Sc2TcO5 (space group C2/m) | a learned potential, on a structure that the potential relaxed and DFT didn't | volume of the MLFF-optimized structure without DFT optimization 11.28 Å³ per atom | ΔEf with both energy and relaxation from an ML potential instead of DFT -3.034 eV per atom | MLIP energy above competing phases (MLIP-relaxed structure, no DFT relaxation) 26 meV/atom
Dy₂B₇S₉Cl₂ (space group P-3) | a learned potential, on a structure that the potential relaxed and DFT didn't | volume of the MLFF-optimized structure without DFT optimization 18.28 Å³ per atom | ΔEf with both energy and relaxation from an ML potential instead of DFT -1.071 eV per atom | MLIP energy above competing phases (MLIP-relaxed structure, no DFT relaxation) 56 meV/atom